Computed values

Q: What does PET-OMat-S (machine-learned potential) give for rhombohedral FeRbF6 [R-3]?
A: The softest optical mode frequency at q = 0 (negative if unstable) is 61.53 cm⁻¹.

Task: estimate the r²SCAN result for orthorhombic Ir3CoLa2B4C2 [C222].
Answer: computed electronic band gap 0.00 eV

Task: estimate the r²SCAN result for rhombohedral TiSrH4 [R-3m] (at 2 GPa).
Answer: dilatation ΔV/V -2.674 %

Q: What does r²SCAN give for orthorhombic ordered Au2Cd0.5Hg0.5Br4 [Amm2]?
A: The electron effective mass is 0.53 m_e.